{"formula": "B7P4AsSb2", "sg": "Cm", "xc": "LDA", "calculated widest gap near the Fermi level [eV]": 0.691, "calculated gap between filled and empty levels [eV]": 0.691}
{"formula": "cubic hafnium antimonide (HfSb)", "sg": "#198", "case": "substitutional titanium impurity at the hafnium site, 1-in-16 replacement", "xc": "HSE06", "density of states within about 0.4 eV of the Fermi level [states/eV per atom]": 0.350}
{"formula": "hexagonal Ca-Cu-Ga compound Ca2Cu3Ga(10-10)", "sg": "#194", "case": "13.8-Å-thick slab", "xc": "HSE06", "remark": "doubtful: it includes the strain energy of another functional's geometry", "surface energy [J/m2]": 0.69}
{"formula": "trigonal Mg-Y-Ni-Ga compound MgYNi2Ga2(10-10)", "sg": "#164", "case": "14.4-Å-thick slab", "xc": "r²SCAN", "surface energy [J/m2]": 1.85}